Relaxed structures from a DFT study of these cases:
- an O vacancy with added 2 H near the interface of orthorhombic Hf0.5Zr0.5O2(100) on amorphous SiO2
- an O vacancy near the interface of orthorhombic Hf0.5Zr0.5O2(100) on amorphous SiO2

They can include metastable forms and reference structures, such as a clean host or a free molecule. Learned potentials proposed many of the starting structures, and made any amorphous part.

A periodic cell (H2Hf25O173Si37Zr25, charge +2), relaxed in r2SCAN:
262
Lattice="11.3069 0 0 0.0483 11.343 0 0 0 25.8547" pbc="T T T"
O 11.158 10.28 0.028
O 2.857 6.007 0.144
O 6.716 1.06 0.165
O 4.932 7.65 0.202
O 7.248 8.834 0.249
O 9.286 1.874 0.284
O 0.318 6.766 0.307
O 4.851 4.091 0.422
O 2.421 10.909 0.362
Zr 2.418 1.832 0.937
Zr 9.102 4.106 0.922
Hf 1.075 4.959 0.908
Hf 3.533 9.276 1.003
Zr 11.278 8.602 1.158
Zr 4.629 5.841 1.259
Zr 6.815 10.681 1.259
Hf 10.451 0.606 1.424
Hf 5.904 2.758 1.36
Hf 8.218 7.385 1.376
O 8.783 10.729 1.745
O 4.244 1.573 1.785
O 10.909 3.674 1.819
O 6.58 6.178 1.849
O 1.845 8.435 1.869
O 7.685 3.308 2.435
O 2.027 3.399 2.45
O 5.31 10.08 2.405
O 0.922 1.08 2.465
O 9.902 7.917 2.539
O 8.892 5.594 2.566
O 4.155 7.908 2.628
O 3.224 5.573 2.659
O 11.03 10.222 2.677
O 6.479 1.011 2.762
O 0.703 6.111 2.931
O 5.289 3.983 3.037
O 7.475 8.657 2.962
O 2.996 10.72 3.042
O 9.776 1.605 3.12
Zr 4.58 0.493 3.602
Zr 0.259 2.841 3.597
Zr 7.049 5.096 3.627
Zr 2.418 7.316 3.578
Zr 9.254 9.693 3.69
Hf 5.633 8.581 3.932
Hf 7.94 1.806 4.018
Hf 3.426 4.061 4.005
Hf 10.297 6.293 3.976
Hf 1.239 10.879 3.966
O 3.486 1.966 4.479
O 10.329 4.231 4.516
O 5.802 6.514 4.465
O 1.238 8.782 4.49
O 8.084 11.09 4.539
O 0.501 1.273 5.048
O 9.573 8.083 5.039
O 5.059 10.33 5.038
O 7.289 3.548 5.081
O 2.748 5.801 5.117
O 1.671 3.54 5.232
O 8.458 5.821 5.188
O 3.933 8.076 5.245
O 10.695 10.378 5.266
O 6.186 1.292 5.385
O 0.161 6.508 5.718
O 6.954 8.801 5.659
O 2.452 11.059 5.738
O 9.16 2.005 5.779
O 4.67 4.231 5.755
Zr 0.091 8.624 6.23
Zr 2.303 1.778 6.269
Zr 9.109 4.077 6.261
Zr 4.574 6.334 6.253
Zr 6.852 10.866 6.273
Hf 8.131 7.416 6.533
Hf 10.362 0.618 6.601
Hf 1.347 5.125 6.614
Hf 3.651 9.659 6.592
Hf 5.852 2.87 6.685
O 6.442 6.209 7.092
O 1.938 8.52 7.121
O 4.128 1.749 7.222
O 10.937 3.947 7.174
O 8.671 10.824 7.199
O 0.807 1.121 7.637
O 9.896 7.962 7.633
O 3.134 5.626 7.688
O 5.402 10.222 7.677
O 7.626 3.438 7.763
O 8.82 5.694 7.803
O 11.058 10.194 7.811
O 1.958 3.37 7.921
O 4.289 7.955 7.855
O 6.51 1.166 8.065
O 0.777 6.247 8.346
O 7.521 8.527 8.287
O 3.057 10.8 8.392
O 9.735 1.711 8.472
O 5.244 3.971 8.528
Zr 9.25 9.664 8.822
Zr 7.013 5.27 8.869
Zr 2.505 7.436 8.864
Zr 4.721 0.61 8.982
Zr 0.132 2.865 8.954
Hf 1.205 10.852 9.144
Hf 3.32 4.043 9.247
Hf 10.244 6.407 9.163
Hf 5.714 8.712 9.259
Hf 7.904 1.982 9.374
O 1.21 8.799 9.643
O 5.723 6.61 9.692
O 10.301 4.355 9.817
H 8.216 11.308 9.779
O 3.542 1.971 9.98
O 0.595 1.218 10.188
O 9.659 8.134 10.214
O 2.8 5.808 10.263
O 10.621 10.419 10.334
O 5.163 10.451 10.31
H 5.397 4.075 10.353
O 8.437 5.986 10.381
O 7.292 3.727 10.463
O 3.907 8.225 10.528
O 1.631 3.56 10.615
O 6.307 1.394 10.792
O 7.145 9.019 10.824
O 0.047 6.551 11.006
O 9.19 2.2 11.142
O 4.767 4.207 11.093
O 2.247 10.867 11.149
Zr 0.15 8.679 11.437
Zr 2.236 1.588 11.54
Zr 9.073 4.295 11.506
Zr 4.484 6.487 11.451
Hf 10.187 0.49 11.701
Hf 8.283 7.588 11.792
Zr 6.703 10.866 11.802
Hf 1.284 5.294 11.867
O 6.421 6.451 12.143
O 1.854 8.22 12.265
Hf 3.34 9.535 12.318
Hf 6.032 2.927 12.353
O 8.53 11.142 12.364
O 10.919 4.01 12.507
O 0.383 1.523 12.705
O 3.079 5.826 12.838
O 9.908 8.216 12.864
O 3.57 1.054 12.966
O 8.813 5.852 12.974
O 11.012 10.349 12.957
O 4.645 7.805 13.165
O 5.146 10.383 13.175
O 1.968 3.348 13.28
O 7.534 3.839 13.329
O 6.167 1.206 13.367
O 7.281 8.453 13.408
Si 0.353 2.944 13.463
Si 6.156 7.338 13.546
O 4.603 3.458 13.635
O 0.863 5.879 13.779
Si 4.786 0.485 13.902
Si 10.358 9.29 14.029
Si 7.893 5.236 14.188
O 2.673 9.919 14.151
Si 2.339 6.166 14.336
Si 3.212 3.554 14.434
O 6.59 6.162 14.612
O 0.326 8.704 14.805
O 11.084 2.775 14.904
O 9.21 9.61 15.114
O 2.961 4.944 15.201
O 2.593 7.503 15.174
Si 1.883 8.967 15.188
O 4.677 0.631 15.511
O 2.861 2.383 15.489
O 8.772 5.041 15.506
O 0.38 0.336 15.96
Si 11.087 1.811 16.212
Si 4.057 1.842 16.442
O 9.554 7.393 16.481
O 9.527 1.626 16.579
O 5.049 3.137 16.567
Si 9.22 8.98 16.638
O 1.79 9.592 16.689
Si 9.458 5.809 16.779
O 10.85 5.051 17.103
Si 0.557 10.545 17.145
O 0.577 2.654 17.331
O 7.496 3.077 17.333
O 7.789 9.173 17.414
O 10.456 9.743 17.373
Si 6.038 3.571 17.786
O 3.601 1.435 17.936
Si 8.716 2.183 17.862
O 8.636 5.577 18.126
Si 11.115 3.824 18.151
O 6.094 5.149 18.17
O 0.809 0.032 18.498
O 8.122 0.928 18.666
O 9.753 3.109 18.708
Si 7.082 8.929 18.892
Si 7.335 5.816 19.021
O 5.554 2.725 19.073
O 5.47 9.078 19.177
O 7.313 7.392 19.282
Si 4.228 1.856 19.395
O 0.714 4.31 19.364
O 1.301 6.901 19.683
O 7.812 9.958 19.9
Si 8.466 0.063 19.983
O 0.58 9.379 20.031
Si 0.332 10.957 19.974
O 10.087 11.248 20.132
O 4.673 0.522 20.159
O 3.287 2.674 20.443
O 7.482 5.073 20.44
Si 1.183 5.443 20.383
O 3.098 8.739 20.423
Si 1.562 8.242 20.562
Si 4.705 8.797 20.605
O 2.642 5.125 20.971
O 1.037 0.437 21.122
O 7.969 0.895 21.25
O 5.093 4.371 21.212
O 5.208 7.434 21.332
Si 3.582 3.93 21.459
O 0.169 5.534 21.647
Si 4.693 0.146 21.739
Si 6.595 4.619 21.709
O 5.099 9.926 21.707
O 1.065 7.955 22.087
O 7.229 3.259 22.284
O 3.276 0.376 22.425
Si 7.235 1.661 22.427
Si 1.706 0.644 22.559
O 5.743 1.062 22.558
Si 0.438 6.633 22.809
O 6.503 5.767 22.853
Si 5.468 7.016 22.876
O 1.421 2.128 23.146
O 3.404 3.69 23.061
O 4.083 6.683 23.636
O 10.386 6.777 23.668
O 6.174 8.218 23.732
O 1.196 10.925 23.665
O 8.085 1.379 23.786
O 1.592 6.202 23.847
Si 2.525 2.847 24.126
Si 2.812 6.932 24.633
O 3.319 1.731 24.976
O 2.637 8.463 25.145
Si 10.173 6.437 25.247
Si 5.876 8.676 25.228
Si 1.113 11.105 25.247
Si 7.91 1.893 25.276
O 1.868 3.574 25.482
O 10.67 4.782 25.503
O 7.417 3.395 25.645
O 5.198 10.099 25.622
O 0.58 1.23 25.789
O 8.627 5.889 25.802
O 9.666 7.983 25.843

A periodic cell (H2Hf25O173Si37Zr25, charge +2), relaxed in r2SCAN:
262
Lattice="11.3069 0 0 0.0483 11.343 0 0 0 25.8547" pbc="T T T"
O 11.166 10.265 0.024
O 2.868 5.99 0.12
O 6.737 1.039 0.174
O 4.943 7.64 0.192
O 7.263 8.818 0.241
O 9.304 1.857 0.275
O 0.337 6.752 0.29
O 2.432 10.894 0.348
O 4.864 4.07 0.415
Zr 2.43 1.814 0.933
Zr 9.12 4.085 0.918
Hf 1.091 4.951 0.915
Hf 3.545 9.264 0.997
Zr 11.294 8.583 1.146
Zr 4.642 5.825 1.24
Zr 6.836 10.657 1.261
Hf 10.466 0.59 1.422
Hf 5.918 2.738 1.358
Hf 8.232 7.363 1.365
O 8.804 10.713 1.742
O 4.258 1.549 1.776
O 10.928 3.656 1.816
O 6.594 6.159 1.836
O 1.859 8.414 1.862
O 7.704 3.28 2.427
O 5.32 10.053 2.39
O 0.941 1.058 2.464
O 2.045 3.373 2.455
O 9.922 7.893 2.527
O 3.232 5.55 2.637
O 8.908 5.574 2.561
O 4.168 7.881 2.616
O 11.051 10.2 2.673
O 6.487 0.987 2.776
O 0.722 6.092 2.917
O 7.494 8.647 2.94
O 5.308 3.966 3.025
O 3.008 10.693 3.024
O 9.798 1.588 3.115
Zr 4.585 0.463 3.591
Zr 0.279 2.823 3.593
Zr 7.07 5.068 3.618
Zr 2.433 7.294 3.571
Zr 9.282 9.663 3.68
Hf 5.653 8.549 3.908
Hf 7.963 1.78 4.019
Hf 3.45 4.046 3.993
Hf 10.322 6.27 3.974
Hf 1.256 10.859 3.965
O 5.83 6.492 4.448
O 3.526 1.954 4.476
O 10.358 4.214 4.507
O 1.266 8.767 4.487
O 8.118 11.06 4.53
O 0.531 1.258 5.048
O 9.598 8.054 5.026
O 5.086 10.298 5.016
O 7.312 3.521 5.063
O 2.783 5.783 5.108
O 1.7 3.53 5.236
O 8.488 5.79 5.185
O 3.956 8.052 5.233
O 10.722 10.356 5.269
O 6.247 1.244 5.431
O 6.986 8.769 5.624
O 4.696 4.21 5.734
O 0.205 6.489 5.707
O 2.489 11.054 5.722
O 9.21 1.994 5.758
Zr 0.107 8.596 6.231
Zr 6.894 10.794 6.25
Zr 2.332 1.785 6.263
Zr 9.151 4.056 6.258
Zr 4.606 6.311 6.251
Hf 8.15 7.375 6.529
Hf 10.409 0.613 6.595
Hf 1.414 5.121 6.635
Hf 3.668 9.634 6.556
Hf 5.87 2.851 6.676
O 6.461 6.196 7.081
O 1.957 8.52 7.114
O 4.147 1.703 7.212
O 11 3.97 7.175
O 8.687 10.864 7.207
O 0.867 1.108 7.636
O 9.9 7.943 7.612
O 7.658 3.407 7.7
O 3.186 5.654 7.707
O 5.41 10.225 7.666
O 8.817 5.662 7.812
O 4.328 7.974 7.842
O 11.054 10.189 7.824
O 2.059 3.378 7.964
O 6.48 1.192 8.197
O 7.519 8.557 8.227
O 0.81 6.268 8.335
O 9.826 1.768 8.412
O 5.274 3.976 8.439
O 3.061 10.751 8.395
Zr 9.223 9.668 8.831
Zr 4.658 0.555 8.937
Zr 0.238 2.89 8.942
Zr 6.963 5.225 8.893
Zr 2.552 7.451 8.86
Hf 10.274 6.375 9.12
Hf 1.197 10.833 9.15
Hf 8.013 1.998 9.276
Hf 5.728 8.736 9.253
Hf 3.481 4.065 9.367
H 8.394 0.043 9.728
O 5.759 6.657 9.678
O 1.238 8.794 9.658
O 10.345 4.346 9.811
O 3.708 1.982 10.082
O 0.613 1.213 10.18
O 9.701 8.102 10.166
O 2.783 5.851 10.277
O 7.369 3.707 10.376
O 8.45 5.981 10.364
O 10.652 10.385 10.356
O 5.292 10.525 10.383
O 3.945 8.254 10.519
O 1.679 3.544 10.644
O 7.319 9.085 10.699
O 6.695 1.388 11.022
O 0.042 6.54 11.01
O 9.241 2.206 11.14
O 4.732 4.348 11.123
O 2.297 10.892 11.142
Zr 0.156 8.649 11.429
H 7.531 1.447 11.542
Zr 2.245 1.602 11.547
Zr 9.084 4.297 11.469
Zr 4.479 6.458 11.457
Hf 10.211 0.487 11.688
Hf 8.331 7.577 11.695
Hf 1.295 5.301 11.884
Zr 6.729 10.607 12.024
O 6.448 6.614 12.123
O 1.849 8.236 12.281
Hf 5.866 3.118 12.35
Hf 3.31 9.556 12.374
O 8.523 11.233 12.408
O 10.907 4.029 12.497
O 0.391 1.538 12.695
O 9.856 8.263 12.841
O 3.06 5.892 12.886
O 8.839 5.898 12.943
O 3.484 1.131 13.04
O 10.999 10.368 12.97
O 4.617 7.886 13.161
O 7.176 8.746 13.22
O 1.918 3.412 13.327
O 7.381 4.01 13.295
O 5.065 10.457 13.295
O 6.057 1.349 13.385
Si 0.322 2.957 13.456
Si 6.155 7.53 13.487
O 4.526 3.563 13.734
O 0.815 5.948 13.763
Si 4.734 0.602 13.949
Si 10.318 9.317 14.023
Si 7.874 5.361 14.153
O 2.578 9.97 14.166
Si 2.279 6.23 14.356
Si 3.126 3.624 14.51
O 6.691 6.444 14.586
O 0.261 8.714 14.822
O 10.998 2.778 14.872
O 9.142 9.608 15.094
O 2.547 7.564 15.195
Si 1.812 9.012 15.211
O 2.847 5.013 15.264
O 8.707 5.078 15.486
O 4.612 0.698 15.562
O 2.786 2.444 15.555
O 0.299 0.354 15.946
Si 11.017 1.834 16.192
Si 3.989 1.896 16.495
O 9.506 7.411 16.476
O 9.461 1.665 16.57
O 4.98 3.19 16.626
Si 9.158 8.993 16.628
O 1.711 9.633 16.712
Si 9.407 5.826 16.767
O 10.801 5.07 17.08
Si 0.472 10.585 17.151
O 0.526 2.678 17.295
O 7.445 3.09 17.375
O 7.723 9.176 17.395
O 10.375 9.774 17.369
Si 5.991 3.593 17.833
Si 8.682 2.208 17.878
O 3.543 1.468 17.986
Si 11.084 3.848 18.131
O 8.591 5.584 18.114
O 6.051 5.171 18.211
O 0.697 0.093 18.495
O 8.14 0.929 18.679
O 9.729 3.136 18.709
Si 7.047 8.934 18.887
Si 7.311 5.829 19.038
O 5.524 2.733 19.116
O 5.439 9.076 19.177
O 0.709 4.333 19.326
O 7.304 7.405 19.293
Si 4.198 1.863 19.437
O 1.298 6.914 19.669
O 7.786 9.961 19.886
Si 8.446 0.058 20
O 0.602 9.403 19.983
Si 0.301 10.973 19.984
O 4.653 0.521 20.178
O 10.057 11.216 20.22
O 7.476 5.075 20.45
Si 1.179 5.453 20.36
O 3.269 2.672 20.498
O 3.091 8.736 20.454
Si 1.549 8.254 20.551
Si 4.697 8.796 20.616
O 2.635 5.135 20.957
O 1.035 0.449 21.116
O 7.912 0.893 21.247
O 5.082 4.387 21.234
O 5.217 7.432 21.329
Si 3.57 3.95 21.482
O 0.164 5.537 21.624
Si 6.591 4.621 21.722
O 5.106 9.923 21.714
Si 4.684 0.14 21.757
O 1.012 7.974 22.064
O 7.215 3.257 22.295
O 3.262 0.349 22.438
Si 7.211 1.66 22.44
Si 1.697 0.641 22.558
O 5.717 1.067 22.586
Si 0.426 6.636 22.789
O 6.515 5.771 22.863
Si 5.478 7.018 22.873
O 1.425 2.127 23.149
O 3.386 3.722 23.083
O 4.09 6.685 23.626
O 10.38 6.752 23.659
O 6.184 8.221 23.724
O 1.176 10.92 23.657
O 8.082 1.367 23.782
O 1.597 6.219 23.813
Si 2.525 2.844 24.133
Si 2.815 6.928 24.618
O 3.327 1.724 24.969
O 2.643 8.456 25.139
Si 10.185 6.415 25.24
Si 5.888 8.669 25.222
Si 1.118 11.091 25.241
Si 7.924 1.875 25.276
O 1.873 3.558 25.495
O 10.687 4.766 25.503
O 7.429 3.376 25.644
O 5.212 10.091 25.619
O 0.591 1.216 25.788
O 8.64 5.866 25.796
O 9.679 7.962 25.835

A periodic cell (H2Hf25O173Si37Zr25, charge +2), relaxed in r2SCAN:
262
Lattice="11.3069 0 0 0.0483 11.343 0 0 0 25.8547" pbc="T T T"
O 11.16 10.258 0.02
O 2.856 5.987 0.121
O 6.725 1.032 0.162
O 4.931 7.635 0.191
O 7.251 8.81 0.24
O 9.293 1.849 0.277
O 0.323 6.741 0.293
O 4.852 4.065 0.416
O 2.423 10.892 0.353
Zr 2.42 1.806 0.931
Zr 9.109 4.078 0.914
Hf 1.079 4.939 0.91
Hf 3.535 9.264 1.008
Zr 11.284 8.575 1.143
Zr 4.63 5.822 1.239
Zr 6.825 10.653 1.255
Hf 10.455 0.579 1.418
Hf 5.906 2.73 1.353
Hf 8.223 7.354 1.363
O 8.794 10.701 1.737
O 4.249 1.538 1.773
O 10.916 3.647 1.813
O 6.582 6.15 1.837
O 1.846 8.405 1.867
O 7.693 3.271 2.425
O 2.031 3.366 2.447
O 5.31 10.042 2.384
O 0.928 1.048 2.461
O 9.913 7.88 2.525
O 3.229 5.539 2.642
O 8.897 5.563 2.557
O 4.155 7.87 2.615
O 11.037 10.189 2.672
O 6.481 0.975 2.761
O 0.713 6.076 2.92
O 7.485 8.634 2.938
O 5.299 3.944 3.029
O 2.997 10.679 3.019
O 9.785 1.577 3.112
Zr 4.578 0.456 3.589
Zr 0.266 2.81 3.59
Zr 7.059 5.056 3.615
Zr 2.419 7.28 3.571
Zr 9.27 9.649 3.678
Hf 5.645 8.534 3.902
Hf 7.95 1.772 4.01
Hf 3.437 4.028 3.991
Hf 10.311 6.253 3.973
Hf 1.244 10.845 3.961
O 5.822 6.476 4.448
O 3.489 1.934 4.459
O 10.339 4.194 4.506
O 1.254 8.754 4.493
O 8.106 11.053 4.526
O 0.506 1.243 5.046
O 9.588 8.037 5.021
O 5.065 10.277 5
O 7.3 3.508 5.07
O 2.766 5.763 5.112
O 1.68 3.517 5.233
O 8.475 5.772 5.18
O 3.944 8.021 5.223
O 10.701 10.342 5.272
O 6.208 1.235 5.391
O 6.979 8.762 5.615
O 4.681 4.189 5.734
O 0.182 6.467 5.714
O 2.465 11.038 5.714
O 9.181 1.972 5.766
Zr 4.594 6.282 6.25
Zr 0.081 8.583 6.237
Zr 6.875 10.797 6.231
Zr 2.296 1.771 6.253
Zr 9.137 4.04 6.262
Hf 8.136 7.361 6.518
Hf 3.63 9.595 6.526
Hf 10.373 0.59 6.606
Hf 1.402 5.104 6.639
Hf 5.872 2.833 6.671
O 6.45 6.172 7.077
O 1.935 8.478 7.107
O 4.129 1.685 7.172
O 10.986 3.942 7.175
O 8.659 10.828 7.214
O 0.83 1.099 7.635
O 9.873 7.939 7.615
O 5.382 10.181 7.619
O 7.649 3.392 7.72
O 3.179 5.627 7.713
O 8.816 5.647 7.806
O 4.304 7.95 7.842
O 11.027 10.174 7.835
O 2.045 3.356 7.969
O 6.478 1.157 8.133
O 7.493 8.511 8.216
O 0.805 6.255 8.336
O 9.774 1.744 8.446
O 5.275 3.948 8.443
O 3.016 10.718 8.352
Zr 4.631 0.489 8.831
Zr 0.212 2.875 8.948
Zr 6.97 5.213 8.891
Zr 2.537 7.433 8.869
Zr 9.158 9.652 8.857
Hf 10.271 6.374 9.118
Hf 1.162 10.831 9.146
Hf 5.713 8.701 9.236
Hf 7.962 1.998 9.332
Hf 3.48 4.048 9.365
O 5.753 6.633 9.682
O 1.239 8.802 9.662
H 8.256 0.047 9.784
O 10.36 4.358 9.816
O 3.724 1.936 10.035
O 0.609 1.21 10.182
O 9.725 8.1 10.162
O 2.793 5.833 10.282
O 5.282 10.48 10.307
O 7.378 3.729 10.397
O 8.454 5.995 10.358
O 10.617 10.404 10.361
O 3.941 8.225 10.527
O 1.7 3.527 10.646
O 7.386 9.138 10.634
H 5.372 1.653 10.658
O 6.303 1.496 10.933
O 0.063 6.552 11.005
O 9.23 2.228 11.123
O 2.321 10.9 11.145
O 4.737 4.315 11.152
Zr 0.158 8.665 11.432
Zr 2.263 1.603 11.541
Zr 9.095 4.311 11.474
Zr 4.493 6.428 11.468
Hf 10.206 0.526 11.691
Hf 8.34 7.611 11.679
Hf 1.303 5.306 11.884
Zr 6.756 10.698 11.937
O 6.465 6.636 12.119
O 1.845 8.255 12.288
Hf 3.336 9.542 12.352
O 8.515 11.28 12.399
Hf 5.921 3.161 12.458
O 10.924 4.036 12.493
O 0.42 1.555 12.694
O 9.856 8.302 12.835
O 3.061 5.912 12.894
O 8.882 5.946 12.93
O 3.573 1.245 13.004
O 10.989 10.413 12.978
O 7.172 8.806 13.148
O 4.63 7.902 13.165
O 5.085 10.523 13.213
O 1.94 3.442 13.337
O 7.452 4.064 13.342
O 6.138 1.394 13.444
Si 0.348 2.973 13.457
Si 6.178 7.58 13.469
O 4.567 3.642 13.805
O 0.811 5.975 13.755
Si 4.784 0.643 13.929
Si 10.318 9.351 14.023
O 2.61 9.999 14.144
Si 7.939 5.433 14.164
Si 2.269 6.258 14.357
Si 3.137 3.663 14.531
O 6.759 6.528 14.581
O 0.273 8.756 14.81
O 11.013 2.801 14.87
O 9.141 9.612 15.1
O 2.551 7.597 15.181
Si 1.829 9.051 15.19
O 2.823 5.046 15.282
O 4.619 0.71 15.541
O 8.76 5.14 15.498
O 2.801 2.467 15.559
O 0.322 0.382 15.941
Si 11.032 1.858 16.188
Si 4.007 1.905 16.488
O 9.551 7.446 16.525
O 9.476 1.683 16.565
O 4.997 3.198 16.631
Si 9.176 9.021 16.643
O 1.733 9.665 16.695
Si 9.444 5.861 16.801
O 10.831 5.095 17.115
Si 0.496 10.613 17.145
O 0.54 2.695 17.295
O 7.462 3.109 17.374
O 7.738 9.196 17.409
O 10.391 9.819 17.365
Si 6.007 3.602 17.837
Si 8.695 2.219 17.873
O 3.563 1.469 17.977
Si 11.101 3.854 18.146
O 8.609 5.598 18.132
O 6.067 5.18 18.221
O 0.728 0.107 18.496
O 8.146 0.938 18.667
O 9.742 3.141 18.712
Si 7.052 8.946 18.896
Si 7.324 5.841 19.049
O 5.54 2.736 19.117
O 5.441 9.075 19.177
O 0.727 4.316 19.348
O 7.316 7.418 19.303
Si 4.212 1.867 19.431
O 1.3 6.907 19.672
O 7.776 9.983 19.897
Si 8.454 0.073 19.992
O 0.605 9.401 19.969
Si 0.311 10.974 19.975
O 4.66 0.522 20.172
O 10.065 11.216 20.196
Si 1.186 5.449 20.372
O 3.278 2.677 20.488
O 7.483 5.089 20.463
Si 1.546 8.252 20.547
O 3.088 8.734 20.451
Si 4.695 8.794 20.614
O 2.641 5.139 20.973
O 1.037 0.439 21.118
O 7.939 0.924 21.236
O 5.088 4.388 21.234
O 5.212 7.429 21.328
Si 3.577 3.947 21.482
O 0.163 5.536 21.628
Si 6.593 4.627 21.729
O 5.102 9.922 21.711
Si 4.689 0.14 21.751
O 1.002 7.977 22.06
O 7.218 3.266 22.306
O 3.27 0.357 22.435
Si 7.221 1.667 22.434
Si 1.702 0.637 22.558
O 5.731 1.062 22.573
Si 0.418 6.64 22.789
O 6.506 5.775 22.872
Si 5.467 7.019 22.875
O 1.424 2.123 23.146
O 3.393 3.711 23.082
O 4.078 6.688 23.627
O 10.371 6.751 23.658
O 6.171 8.225 23.723
O 1.184 10.914 23.656
O 8.086 1.365 23.778
O 1.587 6.224 23.816
Si 2.525 2.838 24.13
Si 2.805 6.93 24.623
O 3.323 1.718 24.97
O 2.629 8.455 25.147
Si 10.174 6.408 25.237
Si 5.875 8.665 25.223
Si 1.113 11.085 25.24
Si 7.916 1.868 25.272
O 1.867 3.553 25.489
O 10.675 4.757 25.497
O 7.42 3.369 25.641
O 5.199 10.087 25.62
O 0.581 1.209 25.785
O 8.629 5.859 25.792
O 9.668 7.956 25.832
